Calculated properties

Formula, Space group, Case, Method, Remark, Result
amorphous Ga-Zn oxide (Ga:Zn = 1:1), -, "O atom (bonded to 3 Ga at 1.86 to 2.09 Å), defect-free, quenched sample 7", HSE06 on r2SCAN geometries, "such values missed their lab check; a learned potential made the glass; the sign means little, as η is near 1", quadrupole coupling C_Q of ¹⁷O -4.15 MHz
a-InGaZnO (In:Ga:Zn = 2:3:1), -, "In atom (bonded to 6 O; 3.26 Å from the defect) at an O vacancy holding two H (charge 0; as two H on metals; the missing O was bonded to 1 In and 2 Ga; nearest metals Ga at 2.0 Å, In at 2.1 Å, Ga at 2.5 Å, In at 3.0 Å and Ga at 3.4 Å)", HSE06 on r2SCAN geometries, "such values missed their lab check, which had only other elements; a learned potential made the glass; the sign means little, as η is near 1", quadrupole coupling C_Q of ¹¹⁵In 192 MHz
gaseous Ta(NtBu)F3, -, name: (tert-butylimido)trifluorotantalum, G0W0@ωB97X-D3(BJ)//ωB97X-D3(BJ), not checked against measurements, "binding energy of occupied level 1 (counted from the highest, with levels of like energy grouped) 10.0 eV; binding energy of occupied level 2 (counted from the highest, with levels of like energy grouped) 12.5 eV; binding energy of occupied level 3 (counted from the highest, with levels of like energy grouped) 12.9 eV; binding energy of occupied level 4 (counted from the highest, with levels of like energy grouped) 13.4 eV; binding energy of occupied level 5 (counted from the highest, with levels of like energy grouped) 14.1 eV; binding energy of occupied level 6 (counted from the highest, with levels of like energy grouped) 15.1 eV"
monoclinic ZrO2, P21/c, "Fe migration by the interstitial mechanism, path: the lowest for long-range travel within one plane, charge 0", HSE06, the supercell may bias an open shell's anisotropy; not checked against measurements, slope of the migration barrier with tensile biaxial strain in the (001) plane -128 meV/%; slope of the migration barrier with tensile strain under uniaxial stress along [100] -14 meV/%